amorphous In-Zn oxide (In:Zn = 5:1), In atom (bonded to 5 O at 2.06 to 2.30 Å) (the lower in coupling of 2 such), defect-free, quenched sample 5
functional: HSE06 on r2SCAN geometries
remark: such values missed their lab check, which had only other elements; a learned potential made the glass
quadrupole coupling C_Q of ¹¹⁵In: -243 MHz

reaction Ti(CH3CH(CH3)O)4* → Ti(CH3CH(CH2)O)(CH3CH(CH3)O)3* + H* on Si/Ti-terminated C54-TiSi2(131) (axes a < b < c)
functional: rev-vdW-DF2
remark: this method missed its lab check
activation barrier from the adsorbed reactant: 1.36 eV
energy of the transition state relative to the gas-phase reactant: -2.38 eV

C2H5/Ir(111) with 3.1 acac nm⁻² preadsorbed, 1.61 nm² cell, acac: acetylacetonate
functional: optB88-vdW//rev-vdW-DF2
remark: the same calculation in rev-vdW-DF2 missed its lab check on clean surfaces; the layer rearranges into a higher form than its reference, and a lower one may exist; the layer has a lower arrangement that the search missed; the search may have missed a lower arrangement of the layer
formation energy (against CH4(g) and H2(g)): 1.49 eV

amorphous Ga-Zn mixed oxide with a molar Ga-to-Zn ratio of 1:1, O atom (bonded to 1 Ga and 2 Zn; 2.80 Å from the defect) at an O vacancy holding two H (charge 0; as two H on metals; the missing O was bonded to 1 Ga and 2 Zn; nearest metals Ga at 1.8 Å, Zn at 2.0 Å, Zn at 2.1 Å, Zn at 2.8 Å and Zn at 3.7 Å)
functional: HSE06 on r2SCAN geometries
remark: such values missed their lab check; a learned potential made the glass
quadrupole coupling C_Q of ¹⁷O: 5.30 MHz

monoclinic HfO2 (P21/c), S on O's site next to S on O's site, charge +1, spin 1/2, on the O site with 3 Hf at a mean 2.08 Å and the O site with 3 Hf at a mean 2.08 Å, about C1 symmetry, nucleus: O with 3 Hf at 2.08 to 2.12 Å, 2.6 Å from the atom with the most spin
functional: PBEsol on HSE06 geometries
remark: this charge is never the stable one
isotropic ¹⁷O hyperfine coupling a: -12.8 MHz
axial ¹⁷O hyperfine coupling b (A∥ = a + 2b): -6.96 MHz
quadrupole coupling eQVzz/h of ¹⁷O: -0.93 MHz
net spin on the atom (in its Voronoi cell): 0.046 electrons

aqueous-phase reaction of HF2⁻ with GeH2(GeH3)-GeH3 (Ge cluster model) that breaks the Ge-Ge bond, direct mechanism with no adduct intermediate, 4 additional explicit waters, etchant concentration 1 mol/L
functional: ωB97M-V/SMD//B3LYP-D4
remark: this method missed its lab check; the vibrations don't confirm a saddle
Gibbs energy of the second transition state relative to the separated reactants (H transfer, 25 °C): 142.3 kJ/mol

Re adatom on bare TaC(100)
functional: r2SCAN+rVV10
remark: this method missed its lab check on barriers; functionals disagree on its spin
hopping diffusion barrier in the easiest direction: 0.389 eV

zinc-blende GaAs (F-43m), S on As's site next to a vacancy of As, net spin 0 μB at charge +2 and 1 μB at charge +1
functional: DD-r2SCAN
remark: one charge is never the lowest (negative U); the pair isn't bound at some charges; one vibration describes it poorly; such values missed their lab check
Huang Rhys factor (charge +2, from the geometry of charge +1): 48
effective phonon energy (charge +2, along the +2/+1 configuration coordinate): 12 meV
Huang Rhys factor (charge +1, from the geometry of charge +2): 34
effective phonon energy (charge +1, along the +2/+1 configuration coordinate): 15 meV